First-principles data

| Formula | Symmetry | Method | Result |
|---|---|---|---|
| Sr₄TiRuO₈ | Cmmm, No. 65 | BEEF-vdW | magnetization M 0.14 μB per atom |
| In₂TaNbO₈ | C2, No. 5 | r2SCAN meta-GGA | average electron effective mass 2.25 mₑ |